DFT results

Al2PoTe2 [Imm2, #44] by HSEsol => calculated minimum direct band gap 1.233 eV, hole effective mass mh* harmonically averaged over directions 0.550 m₀
C8H7BrO2 [P-1, #2] by rVV10 (remark: doubtful) => hole effective mass mh* harmonically averaged over directions 2.947 m₀
P3SSc4 [Cmmm, #65] by BEEF-vdW => calculated band gap 0.00 eV
CIN [P4/nmm], on the lattice of CBrN by r²SCAN+D3(BJ) => hole effective mass mh* harmonically averaged over directions 1.099 m₀
CoRuNi2Cu8 [I4/mmm] by DFT (PBEsol) => formation energy 0.10 eV atom⁻¹
murdochite-type Mg6MnO8, under uniaxial strain of -1% in the [001] direction by PBEsol+SOC => largest atomic spin magnetic moment 2.743 μ_B, largest orbital moment magnitude on any atom 0.017 μ_B
AlGaN2 [P3m1, #156], under uniaxial strain of -1.2% in the [0001] direction by DFT (PBEsol) => hole effective mass mh* harmonically averaged over directions 0.556 m₀, E(ε) − E(0) 1.718 meV atom⁻¹, uniaxial stress (+ tensile, − compressive) -4.078 GPa
CrHfN [P4/nmm, #129], under uniaxial strain of -1% in the [001] direction by r2SCAN meta-GGA => DOS within ~0.2 eV of EF 0.511 states/eV per atom, E(ε) − E(0) 1.556 meV atom⁻¹, uniaxial stress (+ tensile, − compressive) -3.777 GPa
Al7As2PSb4 [R3m, #160], at 6 gigapascals by r²SCAN0 => calculated minimum direct band gap 2.185 eV
Ca2CdCo3 [R-3m, #166], ferromagnetic alignment by HSE06 hybrid DFT => DOS within ~0.2 eV of EF 0.398 states/eV per atom, electron spin polarization in an energy window around EF 6.78 %, largest atomic spin magnetic moment 1.908 μ_B
foordite tin niobate by DFT-LDA => formation energy -2.77 eV atom⁻¹
Au4Ag3 [Immm] by HSEsol => calculated band gap 0.00 eV